Computed values

| Crystal | Space group | System | Theory | Remark | Result |
|---|---|---|---|---|---|
| In-Ga-Zn oxide (amorphous, 1:3:2 metal atomic ratio) | - | Zn atom (with a share of the trapped electrons; neighbours O at 1.93, 1.98 and 2.05 Å; nearest metal In at 2.56 Å; 2.19 Å from the defect) at an O vacancy holding one H (charge -1; as H on metal; the missing O was bonded to 2 In, 1 Ga and 1 Zn; nearest metals Ga at 2.1 Å, In at 2.2 Å, Zn at 2.2 Å, In at 2.4 Å and Zn at 3.2 Å) | HSE06 ΔSCF on r2SCAN geometries | not checked against measurements; a learned potential made the glass; it may ionize in a larger cell; metals trap two of the electrons, and in HSE06 such forms are almost never as stable as charge +1; without the cell's charged background, about 0.2 eV higher per unit of positive charge | Zn 2p BE shift vs. mean Zn BE of the defect-free film -0.70 eV |
| amorphous InGaZnO4 (cooled at 3 K/ps) | - | Zn atom (neighbours O at 1.96, 2.00, 2.06 and 2.22 Å; H at 1.74 Å; nearest metal In at 2.86 Å; 1.74 Å from the defect) at an O vacancy with one H 2.4 Å away (charge -1; as H on metal; the missing O was bonded to 2 Ga and 1 Zn; the metals nearest to the vacant site are Zn at 1.4 Å, Ga at 1.4 Å, Ga at 2.0 Å, Zn at 3.4 Å and Zn at 3.7 Å) | LAK ΔSCF on r2SCAN geometries | not checked against measurements; a learned potential made the glass; it may ionize in a larger cell; metals trap two of the electrons, and in HSE06 such forms are almost never as stable as charge +1; without the cell's charged background, about 0.2 eV higher per unit of positive charge | Zn 2p BE shift vs. mean Zn BE of the defect-free film -0.43 eV |
| In-Ga-Zn oxide (amorphous, 2:1:2 metal atomic ratio) | - | Zn atom (neighbours O at 1.84, 1.89 and 1.98 Å; nearest metal In at 3.09 Å; 2.76 Å from the defect) at an O vacancy (charge +2; the missing O was bonded to 2 In and 1 Zn; nearest metals In at 2.3 Å, Zn at 2.6 Å, Zn at 2.8 Å, In at 2.9 Å and Zn at 3.2 Å) | HSE06 ΔSCF on r2SCAN geometries | not checked against measurements; a learned potential made the glass; without the cell's charged background, about 0.2 eV higher per unit of positive charge | Zn 2p BE shift vs. mean Zn BE of the defect-free film 1.03 eV |
| In-Ga-Zn oxide (amorphous, 5:1:6 metal atomic ratio) | - | Zn atom (with a share of the trapped electrons; neighbours O at 2.08, 2.11 and 2.17 Å; nearest metal Zn at 2.60 Å; 1.56 Å from the defect) at an O vacancy (charge 0; the missing O was bonded to 4 Zn; nearest metals Zn at 1.6 Å, Zn at 1.6 Å, Zn at 1.7 Å, Zn at 2.1 Å and Ga at 3.5 Å) | r2SCAN ΔSCF | not checked against measurements; a learned potential made the glass | Zn 2p BE shift vs. mean Zn BE of the defect-free film 0.53 eV |
| Cu2O | Pn-3m | Zn on Cu's site next to a vacancy of Cu, charge 0, atom: Zn with 4 O at 2.02 Å, part of the defect | HSE06 ΔSCF on r2SCAN geometries | such values missed their lab check, which had only other elements | Zn 2p BE shift referenced to the zinc-on-copper defect with charge +1 -1.55 eV |
| In-Ga-Zn oxide (amorphous, 2:1:3 metal atomic ratio) | - | metal atom (of those within 4 Å) whose 1s level changes most at an O vacancy (charge +2) | HSE06 ΔSCF on r2SCAN geometries | not checked against measurements; a learned potential made the glass; without the cell's charged background, about 0.2 eV higher per unit of positive charge; some sites include a lasting rearrangement of the glass | lowest shift in Zn 2p core-electron binding energy (ΔCEBE) among 17 zinc sites, measured from the zinc mean in the defect-free film -0.50 eV; Zn 2p BE shift vs. the defect-free film's Zn mean (highest of 17 sites occupied by Zn) 1.24 eV; Zn 2p ⟨ΔE_b⟩ over the 5 sites with bonds to 3 O (zero at the mean Zn binding energy of the film without defects) 0.78 eV; Zn 2p ⟨ΔE_b⟩ over the 11 sites with bonds to 4 O (zero at the mean Zn binding energy of the film without defects) 0.29 eV |
| amorphous Ga-Zn-O with Ga:Zn = 2:1 | - | Zn atom (with a share of the trapped electrons; neighbours O at 1.90, 2.01 and 2.46 Å; nearest metal Ga at 2.36 Å; 2.55 Å from the defect) at interstitial H (charge -1; as a hydroxyl; nearest metals Ga at 2.4 Å, Zn at 2.5 Å, Zn at 2.6 Å, Zn at 2.6 Å and Ga at 2.7 Å) | LAK ΔSCF on r2SCAN geometries | not checked against measurements; a learned potential made the glass; metals trap two of the electrons; includes a lasting rearrangement of the glass; without the cell's charged background, about 0.2 eV higher per unit of positive charge | Zn 2p BE shift vs. mean Zn BE of the defect-free film -0.03 eV |
| amorphous In-Ga-Zn oxide (In:Ga:Zn = 2:3:1) | - | Zn atom (neighbours O at 1.88, 1.97, 2.05, 2.08 and 2.50 Å; nearest metal In at 2.91 Å), defect-free, quenched sample 4 | r2SCAN ΔSCF | not checked against measurements; a learned potential made the glass | Zn 2p BE shift vs. mean Zn BE of the defect-free film 0.20 eV |
| In-Ga-Zn oxide (amorphous, 1:1:2 metal atomic ratio) | - | Zn atom (neighbours O at 1.88, 2.06 and 2.07 Å; H at 1.61 Å; nearest metal Zn at 2.76 Å; 1.61 Å from the defect) at an O vacancy holding two H (charge 0; as two H on metals; the missing O was bonded to 1 In, 1 Ga and 2 Zn; nearest metals In at 2.1 Å, Zn at 2.1 Å, Zn at 2.1 Å, Ga at 2.5 Å and Zn at 3.4 Å) | HSE06 ΔSCF on r2SCAN geometries | not checked against measurements; a learned potential made the glass | Zn 2p BE shift vs. mean Zn BE of the defect-free film 0.17 eV |
| amorphous Ga-Zn oxide (Ga:Zn = 1:2) | - | Zn atom (neighbours O at 1.87, 1.88 and 1.99 Å; nearest metal Zn at 2.84 Å; 2.83 Å from the defect) at an O vacancy (charge +2; the missing O was bonded to 2 Ga and 1 Zn; nearest metals Zn at 2.8 Å, Ga at 2.9 Å, Ga at 3.0 Å, Zn at 3.0 Å and Ga at 3.3 Å) | r2SCAN ΔSCF | not checked against measurements; a learned potential made the glass; includes a lasting rearrangement of the glass; without the cell's charged background, about 0.2 eV higher per unit of positive charge | Zn 2p BE shift vs. mean Zn BE of the defect-free film 0.74 eV |
| zinc-blende gallium(III) phosphide | - | complex of Zn at the Ga position and S at the P position, charge 0, atom: Zn with 3 P at 2.33 Å and 1 S at 2.49 Å, part of the defect | HSE06 ΔSCF on r2SCAN geometries | such values missed their lab check, which had only other elements; one k-point can split like atoms by about 0.3 eV | Zn 2p BE shift referenced to the zinc-on-gallium defect with charge -1 0.62 eV |
| In-Ga-Zn oxide (amorphous, 5:1:3 metal atomic ratio) | - | metal atom (of those within 4 Å) whose 1s level changes most at an O vacancy (charge +2) | r2SCAN ΔSCF | not checked against measurements; a learned potential made the glass; without the cell's charged background, about 0.2 eV higher per unit of positive charge; most sites include a lasting rearrangement of the glass | mean Zn 2p core-level binding-energy shift over 13 Zn sites (relative to the Zn mean in the defect-free film) 0.44 eV; lowest shift in Zn 2p core-electron binding energy (ΔCEBE) among 13 zinc sites, measured from the zinc mean in the defect-free film -0.60 eV; Zn 2p BE shift vs. the defect-free film's Zn mean (highest of 13 sites occupied by Zn) 1.23 eV; Zn 2p ⟨ΔE_b⟩ over the 6 sites with bonds to 3 O (zero at the mean Zn binding energy of the film without defects) 0.89 eV; Zn 2p ⟨ΔE_b⟩ over the 6 sites with bonds to 4 O (zero at the mean Zn binding energy of the film without defects) 0.09 eV |
| amorphous In-Ga-Zn oxide (In:Ga:Zn = 3:1:2) | - | Zn atom (neighbours O at 1.91, 2.01 and 2.05 Å; H at 1.67 Å; nearest metal Zn at 2.66 Å; 1.67 Å from the defect) at an O vacancy with one H 4.0 Å away (charge -1; as H on metal; the missing O was bonded to 2 In and 2 Zn; the metals nearest to the vacant site are In at 1.3 Å, In at 1.7 Å, In at 2.8 Å, Zn at 3.8 Å and Ga at 3.8 Å) | LAK ΔSCF on r2SCAN geometries | not checked against measurements; a learned potential made the glass; metals trap two of the electrons, and in HSE06 such forms are almost never as stable as charge +1; without the cell's charged background, about 0.2 eV higher per unit of positive charge | Zn 2p BE shift vs. mean Zn BE of the defect-free film 0.12 eV |
| In-Ga-Zn oxide (amorphous, 3:2:1 metal atomic ratio) | - | Zn atom (neighbours O at 1.91, 1.91 and 2.09 Å; H at 1.64 Å; nearest metal Zn at 3.05 Å; 1.64 Å from the defect) at interstitial H (charge -1; as H on metal; nearest metals Zn at 1.6 Å, In at 1.9 Å, In at 2.8 Å, Ga at 3.1 Å and In at 3.4 Å) | LAK ΔSCF on r2SCAN geometries | not checked against measurements; a learned potential made the glass; usually not the lowest form at this charge; includes a lasting rearrangement of the glass; without the cell's charged background, about 0.2 eV higher per unit of positive charge | Zn 2p BE shift vs. mean Zn BE of the defect-free film -0.08 eV |